{"compound": "amorphous SiO2 with 4.1 Si-CH3 per nm²", "system": "reaction SiMe3(NMe2) → SiMe3* + NMe2* (opening one of the surface's Si-O bonds; SiMe3(NMe2) = (dimethylamino)trimethylsilane), 1.45 nm² cell", "method": "r2SCAN+rVV10", "remark": "may include the release of crowding strain; one patch of a glass that a learned potential made; the slab may have a lower form", "bond distance of the new Si-O bond in the final state [Å]": 1.67, "bond distance of the new N-Si bond in the final state [Å]": 1.73}